Simulation summary

clean Mo(110), O atom (bonded to H and C, and to 2 Mo of the surface) of intact adsorbed EtOH, surface coverage 0.89 nm⁻²; r2SCAN on r2SCAN+rVV10 geometries; Bader charge of O (ground state): -1.26 e; Bader charge of O (with the core hole, counting its charge): -0.91 e; adsorbate's gain of Bader electrons with the core hole (which overstates the charge transfer): 0.56
Cl solutes at the symmetric Σ11 (113)[11̄0] tilt boundary in fcc Rh, occupying Rh lattice sites, 2.78 solutes per nm²; r2SCAN; shortest Cl-Rh distance: 2.34 Å; Bader charge of the Cl solute: -0.41 e; expansion normal to the boundary, relative to the clean one: 0.07 Å
Si(SiH₃)⁻ + H dissociation channel of electron attachment to an isolated SiH₃SiH molecule; PBE0-D3(BJ)//ωB97X-D3(BJ) (remark: not checked against measurements); thermochemical threshold energy at 0 K: 1.20 eV
amorphous In-Ga-Zn oxide (In:Ga:Zn = 2:1:2), O atom (neighbours Zn at 1.91 Å (which has 4 O), Zn at 2.08 Å (4 O), In at 2.09 Å (5 O), In at 2.22 Å (5 O)), defect-free, quenched sample 3, 1 eV broadening, energy scale calibrated to ZnO's measured peak; r2SCAN with a full core hole (remark: such values missed their lab check; a learned potential made the glass); onset of the O K-edge absorption (where the cross-section reaches 0.25 Mb): 531.82 eV; centroid of the O K-edge absorption (over 528 to 548 eV): 538.74 eV; peak energy of the O K-edge absorption (1st of 3 peaks): 534.2 eV; peak energy of the O K-edge absorption (2nd of 3 peaks): 537.5 eV; peak energy of the O K-edge absorption (3rd of 3 peaks): 542.5 eV
aluminium nitride, Si replacing Al (Si_Al), net magnetization 1 μB (q = 0), 0 μB (q = -1); r2SCAN (remark: one charge is never the lowest (negative U); such values missed their lab check); relaxation energy (charge 0, from the geometry of charge -1): 1.82 eV; Huang Rhys factor (charge 0, from the geometry of charge -1): 32; effective phonon energy (charge 0, along the 0/-1 configuration coordinate): 53 meV; effective phonon energy (charge -1, along the 0/-1 configuration coordinate): 48 meV; emission width at 0 K (hole capture at charge -1): 0.69 eV
Mg3Au (P63/mmc), r2SCAN structure; r2SCAN + spin-orbit coupling; mean Fermi velocity: 9.16 ×10⁵ m/s
single Al impurity atom in H-free SiOC glass with 9% C, q = +3 e, Fermi level in mid-gap, arithmetic mean over the global-minimum sites of the cells; HSE06 on r2SCAN geometries (remark: not checked against measurements; the glass is a bond-switching model); solution energy (against a free Al atom): -0.72 eV
F-43m GaAs containing 3.4×10²⁰ cm⁻³ of Bi_As defects (1.56% of As sites), periodically repeated neutral dopants, lattice constants fixed at the undoped r2SCAN values, no SOC; r2SCAN (remark: not checked against measurements); dopant scattering potential for electrons (rms matrix element times cell volume, between states 0.96 Å⁻¹ apart and 0.43 eV from the band edge): 43 eV Å³
gaseous MoMeF3, name: trifluoro(methyl)molybdenum; ωB97X-D3(BJ); Hirshfeld charge on the Mo atom: 0.88 e; Hirshfeld charge on the methyl ligand: -0.10 e; Hirshfeld charge on each F atom: -0.26 e; Hirshfeld spin population on the Mo atom: 1.68; Hirshfeld spin population on the methyl ligand: 0.07; Hirshfeld spin population on each F atom: 0.08
cation-deficient rocksalt Zn₀.₆₇Mg₀.₃₃O with 2.08% Ti and 2.08% compensating vacancies on the cation sublattice, stress-free, Zn₃₀Mg₁₆TiO₄₈ SQS supercell, one configuration; r2SCAN+rVV10; mean Bader charge of Zn: 1.33 e; mean Bader charge of Mg: 1.75 e; mean Bader charge of Ti: 2.32 e; mean Bader charge of O: -1.46 e
non-crystalline In₂O₃, O atom (neighbours In at 2.04 Å (which has 4 O), In at 2.22 Å (6 O), In at 2.29 Å (6 O), In at 2.42 Å (6 O); 3.42 Å from the defect) at an O vacancy (charge +1; the missing O was bonded to 4 In; nearest metals In at 2.0 Å, In at 2.2 Å, In at 2.3 Å, In at 2.7 Å and In at 3.4 Å); HSE06 on r2SCAN geometries (remark: a learned potential made the glass; it may ionize in a larger cell; this form is never the stable one in HSE06); net s spin on the atom (in its PAW sphere): 0.003 electrons; net p spin on the atom (in its PAW sphere): 0.033 electrons
amorphous InGaZnO₄ quenched at 3 K/ps, O atom (neighbours Ga at 1.85 Å (which has 3 O), In at 2.18 Å (5 O), In at 2.20 Å (6 O); 3.18 Å from the defect) at an O vacancy (charge +1; the missing O was bonded to 1 Ga and 3 Zn; nearest metals Ga at 1.8 Å, Zn at 2.1 Å, Zn at 2.9 Å, Zn at 3.1 Å and Ga at 3.3 Å); LAK on r2SCAN geometries (remark: not checked against measurements; a learned potential made the glass; it may ionize in a larger cell; this form is never the stable one in HSE06); isotropic ¹⁷O hyperfine coupling: -42.0 MHz; principal ¹⁷O hyperfine value (smallest in size): -31.2 MHz; principal ¹⁷O hyperfine value (middle in size): -31.4 MHz; principal ¹⁷O hyperfine value (largest in size): -63.3 MHz